| formula | space group | case | method | density of electronic states g(E) within roughly 0.4 eV on either side of the Fermi level [states/eV per atom] |
|---|---|---|---|---|
| Pt5S5Se3Te2 | P3m1 | I substituting for Se (site 1 of 3), 1 in 9 | MS-PBEl | 0.305 |
| Pt9Zn2Sn | P4/mmm | - | HSE06 | 0.541 |